{"compound": "gaseous Si(NH2)(OMe)3", "method": "PBE0-D3(BJ)", "dipole moment [D]": 1.12, "HOMO energy [eV]": -7.48, "calculated HOMO-LUMO gap [eV]": 7.23, "zero-point energy [kJ/mol]": 407.3, "standard entropy at 298 K [J/(mol K)]": 459, "harmonic wavenumber of the strongest infrared band [cm-1]": 1151}
{"compound": "4H-SiC", "system": "Rh_{i}, N↑ − N↓ equivalent to 1 μB at q = 0 and 0 μB at q = -1", "method": "DFT-r2SCAN", "remark": "the carrier changes its orbital on the way; from an extrapolated curve; such barriers missed their lab check, and real ones can be far lower", "classical capture barrier from the configuration-coordinate curves (hole capture at charge -1) [eV]": 0.34}